When the gas-phase ion-pair formation e⁻ + MoO2Cl(NMe2) → MoO2Cl⁻ + NMe2⁺ (rearranged) + e⁻ is calculated with B2GP-PLYP-D3(BJ)//ωB97X-D3(BJ) (remark: not checked against measurements; a ground state's spin is unsure), the thermochemical threshold energy at 0 K is 7.34 eV.
We ran r2SCAN on r2SCAN+rVV10 geometries on an As atom (bonded to 3 H, and to Ta of the surface) of intact adsorbed AsH3 on clean, distorted cubic TaN(100) surface (0.65 nm⁻² coverage) (remark: the thin slab distorts; the surface is metastable, as it has a lower form; at best metastable, as a reacted form is lower) and found that its Bader charge of As (ground state) is 0.67 e, its Bader charge of As (with the core hole, counting its charge) is 0.32 e and its adsorbate's gain of Bader electrons with the core hole (which overstates the charge transfer) is 0.83.
We ran rev-vdW-DF2 on the reaction ZrCpCl3(g) + Si2Cl6(g) + 7 H2(g) → ZrSi2(s) + 5/2 C2H4(g) + 9 HCl(g) (remark: this method missed its lab check, putting depositions too far uphill) and found that its electronic reaction energy is 7.80 eV, its reaction free energy with each gas at 1 bar (200 °C) is 5.96 eV, its reaction free energy with each gas at 1 bar (300 °C) is 5.52 eV and its reaction free energy with each gas at 1 bar (400 °C) is 5.09 eV.
We ran G0W0@ωB97X-D3(BJ)//ωB97X-D3(BJ) on gaseous PEt3 (name: triethylphosphine) and found that its binding energy of occupied level 7 (counted from the highest, with levels of like energy grouped) is 14.9 eV, its binding energy of occupied level 8 (counted from the highest, with levels of like energy grouped) is 15.4 eV and its binding energy of occupied level 9 (counted from the highest, with levels of like energy grouped) is 17.3 eV.
When a Cl atom (bonded to Si, and to Hf of the surface) of intact adsorbed SiCl2 on hydroxylated monoclinic HfO2(-111), with 2.3 terminal OH and 2.3 bridging OH per nm² (coverage 0.76 per nm²) is calculated with r2SCAN+rVV10 (remark: at best metastable, as a reacted form is lower), the bond length Cl-Si is 2.40 Å, the bond length Cl-Hf (to the surface) is 2.68 Å and the height above the adsorbate-free surface's top heavy atom is 1.0 Å.
We ran r2SCAN ΔSCF on an O atom (neighbours Ga at 1.80 Å (which has 4 O), Ga at 1.85 Å (4 O), In at 2.31 Å (6 O)) in amorphous mixed oxide of indium, gallium and zinc in the atomic proportions 1:4:1 (pristine, quenched model 6) (remark: not checked against measurements; a learned potential made the glass) and found that its core-level O 1s binding-energy shift (relative to its element's mean in the defect-free film) is -0.09 eV.
When Mg at the Σ3(111)[1$\bar{1}$0] coherent twin boundary in fcc Cu (1.51 at/nm² of solute) is calculated with DFT (PBEsol) (remark: the same calculation in r2SCAN missed its lab check; the solute's site lies off the boundary plane), the segregation energy from its most stable site in bulk Cu (negative if bound) (most stable site) is 0.00 eV.
We ran HSE06 hybrid DFT on the B–vacancy complex (B$_\text{C}$–v$_\text{Si}$) in 4H-SiC (at the h site of Si and the k site of C, spin moment 2 μB in charge state -1 and 1 μB in charge state -2) (remark: the same atoms are lower as another defect; the carrier changes its orbital on the way; such barriers missed their lab check, and real ones can be far lower) and found that its Marcus capture barrier (electron capture at charge -1) is 0.15 eV.
We ran RPBE on PBEsol geometries on chromium replacing silver at the pure edge (1/2)⟨110⟩ dislocation in Ag (Fm$\bar{3}$m) (Burgers vector b = 1/2⟨110⟩, ξ = ⟨112⟩, glide on (111), linear defect density of 1 per 9.9 Å) (remark: the same calculation in r2SCAN missed its lab check; only the best place tried, as it's hardly bound or is repelled) and found that its binding energy to the dislocation (positive if they attract) is -0.01 eV.
We ran HSE06 hybrid DFT on the F–Sr complex (F$_\text{O}$–Sr$_\text{La}$) in hexagonal La$_2$O$_3$ (global-minimum configuration found for each charge state) (remark: not checked against measurements) and found that its relaxation volume (charge 0) is 3.8 Å³, its slope of the formation energy with tensile biaxial strain in the (001) plane (charge 0) is -70 meV/%, its slope of the formation energy with tensile strain under uniaxial stress along [100] (charge 0, minimum over orientations) is -21 meV/% and its slope of the formation energy with tensile strain under uniaxial stress along [100] (charge 0, maximum over orientations) is -7 meV/%.
We ran binary-encounter-Bethe (BEB) theory on G0W0 levels//ωB97X-D3(BJ) on gaseous TeI (name: tellurium monoiodide) (remark: not checked against measurements) and found that its electron energy at the peak of the ionization cross section is 50 eV.
We ran HSE06-D3(BJ)//r2SCAN+rVV10 on the reaction O-H* + Si3H8 → O-SiH2(SiH3)* + SiH4 (first ligand exchange) on OH-terminated α-cristobalite SiO$_2$(101) with 4.9 OH nm⁻² as single silanols (lateral cell size 1.63 nm²) (remark: r2SCAN+rVV10 missed its lab check on barriers) and found that its activation barrier (from the adsorbed state) is 1.79 eV, its transition-state energy (relative to the separated reactants) is 1.19 eV, its reverse barrier (from the adsorbed products) is 2.43 eV and its overall barrier (largest rise from any state to a later one, desorption included) is 1.79 eV.
When the reaction Rh(CH2CHCHCH2)(Cp)* → Rh(CH2CHCHCH2)* + (Cp)* on Rh(211) precovered with 7.9 NH per nm² (1.78 nm² cell) is calculated with harmonic transition-state theory on rev-vdW-DF2 (remark: this method missed its lab check on clean surfaces' barriers; may be too fast, as any rise to the separated fragments isn't counted), the log10 of the forward rate constant in s⁻¹ (200 °C) is 8.2, the log10 of the forward rate constant in s⁻¹ (300 °C) is 8.9, the log10 of the forward rate constant in s⁻¹ (400 °C) is 9.4 and the log10 of the reaction probability per collision from the gas (300 °C, if the layer doesn't block it) is -0.7.
When a shorted capacitor of tetragonal (P4mm) BaTiO3 (001) between Ru(0001) electrodes (11 cation planes thick, ending in TiO2, hcp Ru strained to fit the film, abrupt single-domain model) is calculated with r2SCAN+rVV10 (remark: this method missed its lab check; carriers spilled into the film in r2SCAN+rVV10, so barriers and fields reflect a pinned band edge, not the interface; includes any change in the interface's bonding), the change in the electron barrier on polarization switching (pointing away from the electrode minus toward it) is 0.32 eV and the effective screening length is 0.088 Å.
We ran r2SCAN+rVV10 on Si2Cl6 adsorbed on hydroxylated β-Ga2O3(010), with 5.8 terminal OH and 5.8 bridging OH per nm² (coverage 0.73 per nm², intact) (remark: partly dissociated, with a bond stretched by over 18%; at best metastable, as a reacted form is lower in r2SCAN+rVV10; a bond of the surface opens) and found that its net Bader charge on the adsorbate is 0.04 e and its vacuum level shift on adsorption is 1.05 eV.
We ran HISS + transition-state theory with a kT/h prefactor on a Ga dangling bond back-bonded to three N atoms near the HfO$_2$/GaN(0001) interface (0.7 Å into the GaN from interface 1, the Ga face, (0001), of GaN against HfO2, total charge 0, reaction: Ga• + HF → Ga-F + H) (remark: one path at one site in one model; the released atom ends up bonded, not free; not checked against measurements) and found that its log10 of the zero-point-corrected forward rate per second (at 125 °C) is 5.2 and its log10 of the zero-point-corrected forward rate per second (at 400 °C) is 8.6.
We ran DD-r2SCAN on the N–Ni complex (N$_\text{Si}$–Ni$_\text{i}$) in diamond cubic Si (spin magnetic moments of 0 and 1 μB in charge states +1 and 0, respectively, metastable in charge state 0) (remark: from an extrapolated curve; such barriers missed their lab check, and real ones can be far lower) and found that its classical capture barrier from the configuration-coordinate curves (hole capture at charge 0) is 0.01 eV.
We ran optB88-vdW//rev-vdW-DF2 on CH$_2$CCHC(CH$_2$)O on the Al-terminated (100) surface of NiAl (remark: the same calculation in rev-vdW-DF2 missed its lab check) and found that its formation energy (against CH4(g), H2O(g) and H2(g)) is 2.87 eV.
We ran RPBE//r2SCAN+rVV10 on the ligand transfer Cl* + H(Me2amd) → Me2amd* + HCl (Me2amd = N,N'-dimethylacetamidinate), which hands Me2amd to a top Ga atom (originally bonded to 3 N and 2 Cl) on GaN(0001) with Cl at three quarters of a monolayer relative to the top Ga layer (A = 1.05 nm² per surface cell) (remark: not checked against measurements; the polar slab has an unscreened field) and found that its adsorption energy before reaction (negative if bound) is 0.22 eV, its reaction energy (from the separated reactants to the separated products) is 2.04 eV, its reaction energy (from the separated reactants to the adsorbed products, before desorption) is 3.37 eV and its reaction energy (from the separated reactants to the separated products, in the surface's lowest form found) is 1.87 eV.
When an O atom (bonded to 3 In and 1 Zn; 2.88 Å from the defect) at an O vacancy holding one H (charge +1; as H on metal; the missing O was bonded to 2 In and 2 Zn; nearest metals Zn at 2.2 Å, Zn at 2.3 Å, In at 2.3 Å, In at 2.6 Å and In at 3.0 Å) in a-InZnO (In:Zn = 2:1) is calculated with r2SCAN meta-GGA (remark: such values missed their lab check; a learned potential made the glass), the quadrupole coupling C_Q of ¹⁷O is -3.68 MHz and the field-gradient asymmetry η is 0.70.
When a surface O atom (bonded to H and Zr, and to Si of the adsorbate; donating an H bond to Cl; 0.9 Å above the adsorbate-free surface's top heavy atom) beside intact adsorbed Si2Cl6 on OH-terminated m-ZrO$_2$($\bar{1}$11) (4.5 bridging OH nm⁻²) (0.75 nm⁻² coverage) is calculated with r2SCAN on r2SCAN+rVV10 geometries (remark: partly dissociated, with a bond stretched by over 18%; a bond of the surface opens), the Bader charge of O (ground state) is -1.44 e and the Bader charge of O (with the core hole, counting its charge) is -0.91 e.
We ran r2SCAN meta-GGA on an O atom (bonded to 2 Ga and 1 Zn; 3.02 Å from the defect) (the higher in coupling of 2 such) at an O vacancy holding two H (charge 0; as two H on metals; the missing O was bonded to 2 Ga and 1 Zn; nearest metals Ga at 1.8 Å, Ga at 2.1 Å, Zn at 2.1 Å, Ga at 3.5 Å and Zn at 3.7 Å) in a-GaZnO (Ga:Zn = 1:1) (remark: such values missed their lab check; a learned potential made the glass) and found that its quadrupole coupling C_Q of ¹⁷O is 6.45 MHz and its field-gradient asymmetry η is 0.29.
When BH3 adsorbed on Ru(10-15) precovered with 11.8 B per nm² (1.35 nm² cell) is calculated with rev-vdW-DF2, the net Bader charge on the adsorbate is -0.21 e, the work function change on adsorption is -0.03 eV and the highest harmonic wavenumber of the adsorbate is 2462 cm-1.
When one Br atom on free-standing graphene with a divacancy rebuilt as three pentagons and three heptagons is calculated with RPBE-D3(0) on r2SCAN+rVV10 geometries (remark: barely checked against measurements), the binding energy (at its deepest site, against the free atom, positive if bound) is 1.15 eV, the energy relative to ½ Br2 (at its deepest site) is -0.04 eV and the energy relative to an adatom on the pristine sheet (at its deepest site) is -0.35 eV.